Simulation summary

- hexagonal GaInSSe (space group P-6m2), Pb incorporated on the Ga sublattice (Pb_Ga), with 12.5% lead: HSEsol (remark: doubtful) net spin magnetic moment per cell 0.000 μB, maximum local spin moment 0.000 μB
- D023 titanium trialuminide (100), 3.9 Å thick: PBE average DOS within approximately ±0.2 eV of the Fermi level 0.935 states/eV per atom
- BiSbSe2I2 (space group Pmc21), sheet, 2 layers: HSE06@PBE calculated direct gap Eg,dir 2.103 eV
- hexagonal GeSb4Te7 (space group P-3m1), Ti substituting for Sb (site 1 of 2), 8.33% Ti: rev-vdW-DF2 calculated E_LUMO − E_HOMO 0.000 eV
- wurtzite AlN (space group P63mc), (10-10) surface, 5.4 Å film: PBE E_vac − E_VBM 5.6 eV; vs expt.: AlN (P63mc): ionisation energy = 9.5 eV (air-exposed epitaxial film, unchanged after sputter and anneal, synchrotron ARUPS)
- orthorhombic ClGaTe (space group Pnnm), neutral H interstitial (H_i), 24-atom supercell, referenced to the pure elements: PET-MAD-S 1.6+D3(BJ) (machine-learned potential) defect formation enthalpy ΔHf 1.4 eV
- 2H-SiC (space group P63mc), neutral C vacancy, 36-atom cell: HSEsol (remark: doubtful: the moment doesn't fit the electron count, so bands are partly filled on this k-mesh) calculated widest DOS gap near the Fermi level EF 1.603 eV, calculated E_LUMO − E_HOMO 0.000 eV, net spin magnetic moment per cell 1.494 μB, maximum local spin moment 0.203 μB; vs expt.: undoped SiC (2H, P63mc): band gap = 3.2 eV
- InGa4AlN6 (space group Cm): r2SCAN+D3(BJ)-ATM calculated direct gap Eg,dir 2.150 eV